Simulation summary

LAK on r2SCAN geometries predicts that an O atom (bonded to 1 In and 3 Zn; 3.54 Å from the defect) at interstitial H (charge -1; as a hydroxyl; nearest metals In at 2.5 Å, In at 2.6 Å, In at 2.8 Å, In at 2.9 Å and In at 3.3 Å) in a-In-Zn-O (cation ratio In:Zn = 1:2) (remark: such values missed their lab check; a learned potential made the glass; metals trap two of the electrons, and in HSE06 such forms are almost never as stable as charge +1; includes a lasting rearrangement of the glass) has a ¹⁷O C_Q of -2.43 MHz.
DFT-LDA gives Pca2₁ ZrO2 with 3.12% Al on cation sites and 1.56% H on anion sites (σ = 0, single SQS configuration, Zr31AlO63H) (remark: not checked against measurements) a unit-cell parameter a of 5.209 Å, a unit-cell edge b of 5.003 Å and a lattice constant c of 5.013 Å.
HSE06 on r2SCAN geometries gives an In atom (bonded to 6 O; 2.92 Å from the defect) at interstitial H (charge +1; as a hydroxyl; nearest metals Ga at 2.3 Å, In at 2.6 Å, In at 2.7 Å, In at 2.9 Å and In at 2.9 Å) in amorphous In-Ga-Zn oxide (In:Ga:Zn = 2:3:1) (remark: such values missed their lab check, which had only other elements; a learned potential made the glass) a ¹¹⁵In nuclear quadrupole coupling constant (C_Q) of -218 MHz.
r2SCAN+rVV10 predicts that the band of the antisymmetric C-H stretch of CH3 bonded to N (the lower in wavenumber of 2 such; 6 modes per cell) at the reacting site after the step O-H* + HfCp(NMe2)3 → O-Hf(NMe2)3* + CpH on α-cristobalite SiO2(101) surface with 4.9 single silanol groups per nm² (computational cell 1.6 nm² in area) (remark: not checked against measurements; the product may have lower forms) has an infrared intensity I⊥ (per cell, field perpendicular to the surface plane) of 85 km/mol.
hybrid DFT (HSE06) gives the Cu_Zn-V_O complex in ZnO (net magnetization 0 μB (q = +1), 1 μB (q = 0)) (remark: a lower electronic state was found; one charge is never the lowest (negative U); from an extrapolated curve; such values missed their lab check) a structural relaxation energy of the q = 0 state from the atomic positions of the q = +1 state of 1.44 eV.
transition-state theory on r2SCAN+rVV10 predicts that the etch step (*Ge)GeH2Cl + HF(g) + H2O(g) → *GeH + GeH2ClF(g) + H2O(g) (HF breaking the last Ge-Ge back bond, with H2O as the proton's relay) on (111) surface of germanium with every outermost atom terminated by a single hydrogen atom (simulation box with 1.25 nm² in-plane area) (remark: this method missed its lab check on barriers; a barrierless path may exist) has a log10 of the rate constant in s⁻¹ for passage from the adsorbed state through the TS at 25 °C of -15.1, a log10 of the rate constant in s⁻¹ for passage from the adsorbed state through the TS at 250 °C of -4.1 and a log10 of the rate constant in s⁻¹ for passage from the adsorbed state through the TS at 600 °C of 1.6.
binary-encounter-Bethe (BEB) theory on Hartree-Fock orbitals with an ωB97M-V threshold gives gaseous SiBr(NMe2)2 (name: bromobis(dimethylamido)silicon) (remark: this method missed its lab check) a maximum total electron-impact ionization cross section of 22.1 Å².
r2SCAN + harmonic transition-state theory gives P hopping between interstitial positions in RuO2 in P42/mnm (easiest diffusion direction, lying in (001)) (remark: not checked against measurements; run without spin, though r2SCAN would give the crystal moments; one saddle of the network is mostly a move of host atoms, with an assumed prefactor; a lower path may have been missed; most of the impurity would be trapped at vacancies, so a measured diffusivity would be lower) a log₁₀ D (D in m²/s) at 100 °C of -30.6, a log₁₀ D (D in m²/s) at 400 °C of -20.0, a log₁₀ D (D in m²/s) at 800 °C of -15.1, a diffusion Ea (local Arrhenius slope, 400 °C) of 1.76 eV and a log₁₀[D₀/(m² s⁻¹)] at 400 °C of -6.8.
LAK on r2SCAN geometries predicts that an O atom (bonded to 2 In and 2 Zn; 3.18 Å from the defect) at interstitial H (charge -1; as H on metal; nearest metals Zn at 1.6 Å, Zn at 1.7 Å, In at 3.3 Å, Zn at 3.5 Å and In at 3.6 Å) in a-In-Zn-O (cation ratio In:Zn = 1:1) (remark: such values missed their lab check; a learned potential made the glass; usually not the lowest form at this charge) has a ¹⁷O C_Q of 1.26 MHz.
transition-state theory on r2SCAN+rVV10 gives the reaction GaCl3(g) → GaCl2* + Cl* (dissociative adsorption; GaCl2 goes to the Sb atom and Cl to the In atom) at two bonded surface atoms (bare In and bare Sb) on clean (110)-oriented InSb surface (slab model with a 1.80 nm² lateral cell) (remark: this method missed its lab check on barriers) a common logarithm of the rate constant in s⁻¹ for the adsorbed reactant to cross the barrier at 300 °C of 5.0, a common logarithm of the rate constant in s⁻¹ for the adsorbed reactant to cross the barrier at 400 °C of 6.2 and a common logarithm of the rate constant in s⁻¹ for the adsorbed reactant to cross the barrier at 500 °C of 7.0.
DFT (PBEsol) predicts that interstitial Cl in cubic BAs in F-43m (in the lowest form on its migration path) (remark: not checked against measurements) has a trace of the relaxation volume tensor for q = -1, EF at the VBM of 22.2 Å^3 and a relaxation volume of the defect with charge -1, electron chemical potential at the CBM of 23.4 Å^3.
DFT (r2SCAN) predicts that an O atom (bonded to 3 In; 3.33 Å from the defect) at interstitial H (charge -1; as a hydroxyl; nearest metals Ga at 2.5 Å, In at 2.7 Å, In at 2.9 Å, In at 2.9 Å and In at 3.0 Å) in amorphous In-Ga-Zn oxide (In:Ga:Zn = 3:2:1) (remark: not checked against measurements; a learned potential made the glass; it may ionize in a larger cell; metals trap two of the electrons, and in HSE06 such forms are almost never as stable as charge +1; includes a lasting rearrangement of the glass; without the cell's charged background, about 0.2 eV higher per unit of positive charge; with the core hole its sign may differ) has an initial-state O 1s core-level binding energy shift relative to the O average in the defect-free film of -0.20 eV and an initial-state O 1s core-level binding energy shift relative to the same atom in the defect-free structure of -0.06 eV.
r2SCAN+rVV10 with HSE06 band edges predicts that a N_i center in ordered Mg0.5Zn0.5Se in P-4m2 (alloy with ordered site occupancies) (remark: a lower state may be missing) has an upper limit of the stable charge-state range of 1 e and a minimum stable charge q_min of -1 e.
HISS predicts that H_i in a-Al-Sn-Zn-O (Al:Sn:Zn = 1:2:4) (averaged over sites, EF = CBM, ½H2 reference) (remark: a learned potential made the glass; not checked against measurements) has a defect formation energy, q = +1 of -0.20 eV and a formation energy in charge state -1 (hydride configurations only for charge -1) of 0.36 eV.
RPBE gives GaSb in F-43m (relaxed [100] tensile loading at a fixed hydrostatic pressure of −2 GPa, stress and strain measured from equilibrium at that pressure) a true axial stress σt under 30% tensile strain of 8.38 GPa, a true axial stress σt under 32.5% tensile strain of 8.29 GPa and a true axial stress σt under 35% tensile strain of 8.06 GPa.
LAK on r2SCAN geometries predicts that GaP (F-43m) with Cd on 6.25% of the Ga sites (1.5×10²¹ cm⁻³) (periodic array of neutral dopants, at the undoped r2SCAN lattice, no spin-orbit coupling) (remark: not checked against measurements) has an E_VBM − EF (pristine host, rigid bands, equal hole concentration) of 0.324 eV and a rigid-band density of states at the Fermi level of the undoped host at the same hole concentration of 7.6e+21 per eV per cm³.